* LaCrF₇ [P2₁/c]: r²SCAN+U formation energy -3.47 eV per atom
* PdAuSn₂ [P-3m1]: DFT (r2SCAN) (remark: metallic, and in good metals electrons carry most of the heat) electronic thermal conductivity by Wiedemann Franz at 300 K 59 W/(m K), bulk over shear modulus 3.50, longitudinal sound speed 3.67 km/s, transverse sound speed 1.67 km/s, mean sound speed 1.88 km/s, Debye temperature 202 K, minimum lattice thermal conductivity 0.51 W/(m K)
* C₈H₁₈N₂O₄ [C2/m]: r²SCAN+rVV10 density 1.36 g/cm³
* Ca₃Rh₂As₃ [Cmcm]: DFT (r2SCAN) permittivity at 633 nm (ε1) 0.18, permittivity at 633 nm (ε2) 14
* LaNi₂Sn [Pmma]: DFT (r2SCAN) states at Fermi level with spin-orbit coupling 0.77 per eV per atom
* Bi₃AsS₆ [Cmc2₁]: r²SCAN+rVV10 shifted to the HSE06 gap calculated onset above band gap 0.13 eV, onset of direct absorption at 10 per μm 2.21 eV, direct absorption at 589 nm 5.4 per μm, efficiency of an ideal solar cell 0.5 μm thick by direct absorption 19.4 %
* Rb₂TaPo₃O₁₂ [R-3m]: DFT (r2SCAN) reflectance (450 nm) 19 %, reflectance (550 nm) 15 %, reflectance (633 nm) 17 %, reflectance (650 nm) 16 %
* Li₂Pr₂Ge₃ [Cmcm]: DFT (r2SCAN) interband ε2 (3 eV) 15, interband ε2 (5 eV) 10